Computed values

Task: estimate the GGA-PBEsol result for V5Ge [Cmmm, No. 65].
Answer: modulus of rigidity (G) 70 GPa and elastic modulus (E) 187 GPa

Q: What does r²SCAN give for Rb16K7PbRh8Cl48 [Cm]?
A: The modulus of rigidity (G) is 6 GPa and the elastic modulus (E) is 16 GPa.

Task: estimate the r²SCAN result for Pd2Cu5 [C2/c, No. 15].
Answer: modulus of rigidity (G) 48 GPa and elastic modulus (E) 132 GPa

Task: estimate the r²SCAN+rVV10 result for Ba2In5P5 [Pnma].
Answer: modulus of rigidity (G) 32 GPa and elastic modulus (E) 81 GPa

Q: What does r²SCAN+U give for BaCrF5 [P212121]?
A: The modulus of rigidity (G) is 26 GPa and the elastic modulus (E) is 67 GPa.

Task: estimate the r²SCAN result for A15 Nb3Ga.
Answer: modulus of rigidity (G) 42 GPa and elastic modulus (E) 116 GPa

Task: estimate the r²SCAN+rVV10 result for Ho4Zr3O12 [P-1].
Answer: modulus of rigidity (G) 83 GPa and elastic modulus (E) 217 GPa

Task: estimate the r²SCAN result for BaEuF5 [C2/c, No. 15].
Answer: modulus of rigidity (G) 29 GPa and elastic modulus (E) 76 GPa

Q: What does r²SCAN give for Zr5Sn3B [P6_3/mcm, No. 193]?
A: The modulus of rigidity (G) is 82 GPa and the elastic modulus (E) is 199 GPa.

Task: estimate the r²SCAN+rVV10 result for AgTeSe [P2/c, No. 13].
Answer: modulus of rigidity (G) 17 GPa and elastic modulus (E) 44 GPa

Q: What does r²SCAN give for MgNbN2 [I4_1/amd, No. 141]?
A: The modulus of rigidity (G) is 182 GPa and the elastic modulus (E) is 439 GPa.

Q: What does r²SCAN+rVV10 give for Cu2CdSnSeS3 [Cm, No. 8]?
A: The modulus of rigidity (G) is 24 GPa and the elastic modulus (E) is 64 GPa.

Q: What does r²SCAN+U give for ZnNiW2O8 [P2/c, No. 13]?
A: The modulus of rigidity (G) is 65 GPa and the elastic modulus (E) is 173 GPa.

Task: estimate the r²SCAN result for Ta4Nb2W3 [I4/mmm, No. 139].
Answer: modulus of rigidity (G) 53 GPa and elastic modulus (E) 148 GPa

Task: estimate the r²SCAN+rVV10 result for Ti10Ge3As3 [P-62m, No. 189].
Answer: modulus of rigidity (G) 65 GPa and elastic modulus (E) 168 GPa

Task: estimate the r²SCAN result for ThZr5N5 [C2/m, No. 12].
Answer: modulus of rigidity (G) 106 GPa and elastic modulus (E) 271 GPa